Y2Ni2Zn (space group Immm) by r²SCAN -> interband ε2 (0.5 eV) 42, interband ε2 (0.75 eV) 49, interband ε2 (1 eV) 39, interband ε2 (1.25 eV) 29, interband ε2 (1.5 eV) 21, interband ε2 (2 eV) 18
Cr3Ti(PO4)6 (space group P1) by r2SCAN+U -> shear modulus 45.0 GPa, Young's modulus 108 GPa, Poisson ratio 0.20, density 3.03 g/cm³, hydrostatic bulk modulus 59.5 GPa, universal anisotropy index 0.63